compound, case, theory, TS Ir···F distance (bond cleavage) [Å], "abs(ν_imag) at the TS, rigid slab [cm⁻¹]", total net Bader charge of the adsorbed species in the TS geometry [e], zero-point energy correction to the forward activation energy [eV]
the reaction IrF6* → IrF5* + F* on Ir(111) precovered with 9.7 F per nm², 1.03 nm² cell, rev-vdW-DF2, 2.66, 81, -1.04, -0.02
bond-breaking step that turns adsorbed IrF₅ into adsorbed IrF₄ plus fluorine adatom on Al/Ir-terminated IrAl(110), -, rev-vdW-DF2, 2.44, 146, -2.27, -0.02